Formula  Symmetry  Theory  Result
MgHfO2  R3m  HSE06 with spin-orbit coupling where it matters, averaged at 300 K, over all directions  average hole effective mass (HSE06) 0.55 m_e
Fe3TaSb2O12  Cmmm, No. 65  r2SCAN+U  ΔH_f -1.98 eV/atom